{"formula": "InP(100)-(2×2), ending in P dimers with one H each", "case": "etch step *PH + HF(g) → F (on 2 In) + *PH-H (HF splitting its H-F bond), periodic surface cell, 1.39 nm² in area", "xc": "r²SCAN+rVV10", "interatomic P-H distance in the activated complex (bond made by the reaction) [Å]": 1.87, "interatomic F-H distance in the activated complex (bond cleaved by the reaction) [Å]": 1.03, "minimum possible magnitude of the TS imaginary frequency [cm⁻¹]": 42}